{"compound": "amorphous Al2O3 with a surface OH density of 7.2 nm⁻²", "system": "C atom (bonded to 3 C and Hf; one of 2 alike) of intact adsorbed Hf(MeCp)2Me(OMe), coverage = 0.45/nm2", "method": "r2SCAN+rVV10", "remark": "one small patch, and a learned potential made the glass; the surface is metastable, as it has a lower form; a bond of the surface opens", "min. C-C bond distance [Å]": 1.41, "C-C bond length (max) [Å]": 1.49, "C-Hf bond distance [Å]": 2.60, "Δz above the uppermost heavy atom of the adsorbate-free surface [Å]": 1.8}
{"compound": "bare AlN (10-10) substrate", "system": "C atom (in C4F3; bonded to 2 C, and to N of the surface) of reacted hexafluorobutadiene (split into 3 × F (on Al) and C4F3 (on Al and N)), coverage = 1.08/nm2", "method": "r2SCAN+rVV10", "remark": "other products may be lower", "min. C-C bond distance [Å]": 1.45, "C-C bond length (max) [Å]": 1.54, "C–N bond length to the surface [Å]": 1.30, "Δz above the uppermost heavy atom of the adsorbate-free surface [Å]": 1.2}